Task: estimate the r2SCAN+rVV10 result for a surface Si atom (bonded to 4 Ni and Si, and to C and B of the adsorbate; level with the adsorbate-free surface's top heavy atom) beside intact adsorbed BMe3 on bare NiSi(010), in the setting Pnma, whose b is the shortest axis (coverage 0.89 per nm²) (remark: the thin slab distorts; the surface is metastable, as it has a lower form).
Answer: length of the shortest silicon–nickel bond 2.27 Å, d_max(Si–Ni) 2.37 Å, Si–Si bond length 2.45 Å, length of the Si-C bond to the adsorbed species 2.16 Å and length of the Si-B bond to the adsorbed species 2.17 Å